At the PBEsol level, a (0001)-oriented surface of Co₃V in #166 (8.0-Å-thick slab) (remark: doubtful) shows a surface energy of 2.92 J/m2. At the r2SCAN level, a (010)-oriented surface of Co₂Ga₃La₃ in #12 (6.5-Å-thick slab) shows a surface energy of 1.33 J/m2. At the SevenNet-l3i5 (machine-learned potential) level, a (11-20)-oriented surface of AsCaLaSe in #160 (12.8-Å-thick slab) shows a surface energy of 0.88 J/m2. At the PBEsol level, a (101)-oriented surface of PdSr₂ in #140 (5.1-Å-thick slab) shows a surface energy of 0.48 J/m2. According to HSE06, a (010)-oriented surface of Cd₃CsLiO₄ in #8 (5.6-Å-thick slab) (remark: doubtful: it includes the strain energy of another functional's geometry) has a surface energy of 0.70 J/m2. According to r2SCAN+SOC, a (100)-oriented surface of Ir₂SnSr₂ in #15 (9.9-Å-thick slab) (remark: doubtful: it includes the strain energy of another functional's geometry) has a surface energy of 1.35 J/m2. According to PET-OMat-S (machine-learned potential), a (110)-oriented surface of BCs₃P₂ in #15 (13.2-Å-thick slab) has a surface energy of 0.14 J/m2. At the HSE06 level, a (11-20)-oriented surface of AuBaSn in #187 (12.2-Å-thick slab) (remark: doubtful: it includes the strain energy of another functional's geometry) shows a surface energy of 0.67 J/m2.